Calculated properties

The (100) surface of cesium strontium chloride (P4/mbm) (7.8 Å film) was studied in HSE12s, where its ionization potential equals 7.8 eV.

Within HSE06, the (010) surface of BiCaO2Cl (P21/m) (6.1 Å film) is found to have an ionization potential of 6.1 eV.

The (100) surface of BiCa4Te2I (I4/mmm) (9.5 Å film) was studied in PBEsol, where its ionization potential equals 3.9 eV.

Within mTASK, a two-dimensional crystal of Hf5S8Se2 (C2/m) (1 layer) is found to have an ionization potential of 6.5 eV.

A two-dimensional crystal of Hf3Se4Te2 (C2/m) (1 layer) was studied in HSE06+D3, where its ionization potential equals 5.4 eV.

The (100) surface of BiKO2 (C2/c) (15.9 Å film) was studied in HSE06, where its ionization potential equals 5.8 eV.

Within HSE06, the (110) surface of InMnI3 (C2/m) (8.5 Å film) (remark: not the ground state) is found to have an ionization potential of 6.3 eV.

The (11-20) surface of Cd2MgSe3 (P-3m1) (7.9 Å film) was studied in MS0, where its ionization potential equals 5.2 eV.

The (11-20) surface of RuTlF6 (R-3m) (7.7 Å film) was studied in PBEsol, where its ionization potential equals 7.7 eV.

Within PBEsol, the (11-20) surface of IrCsS2 (P63/mmc) (7.5 Å film) is found to have an ionization potential of 3.2 eV.

Within HISS, the (010) surface of NbVO5 (P21/m) (3.7 Å film) is found to have an ionization potential of 8.8 eV.

The (100) surface of InScSr (P4/nmm) (9.8 Å film) was studied in rMS-RPBEl, where its ionization potential equals 2.9 eV.

The (11-20) surface of LaCsSTe (R3m) (8.9 Å film) was studied in HISS, where its ionization potential equals 4.8 eV.

Within vdW-DF3-opt1, the (001) surface of niobium dioxide (P21/c) (10.1 Å film) is found to have an ionization potential of 4.9 eV.

The (010) surface of AlGa4As5 (Cm) (8.1 Å film) was studied in PBEsol, where its ionization potential equals 5.1 eV.

A two-dimensional crystal of PtSn4S9Se (Cm) (1 layer) was studied in HISS (remark: doubtful), where its ionization potential equals 7.5 eV.

Within HSE06, the (100) surface of TaSr2RbO5 (Immm) (8.0 Å film) is found to have an ionization potential of 4.4 eV.

The (100) surface of Sn2SrRb2Se4 (C2/m) (7.9 Å film) was studied in LAK, where its ionization potential equals 4.8 eV.

The (11-20) surface of BeZnS2 (Cm) (5.4 Å film) was studied in PBEsol, where its ionization potential equals 6.3 eV.

Within rVV10, a two-dimensional crystal of V2CuF12 (P-1) (1 layer) is found to have an ionization potential of 8.3 eV.

Within r2SCAN, the (100) surface of ZnInScSe3 (P21/m) (14.6 Å film) is found to have an ionization potential of 5.2 eV.

The (11-20) surface of Ga4BAs3Sb2 (R3m) (4.0 Å film) was studied in PBEsol, where its ionization potential equals 5.1 eV.

Within PBEsol, the (11-20) surface of Cu2YLaO4 (P-3m1) (9.2 Å film) is found to have an ionization potential of 3.6 eV.

The (100) surface of AlZn2NO2 (Cmc21) (14.2 Å film) was studied in PBEsol, where its ionization potential equals 5.8 eV.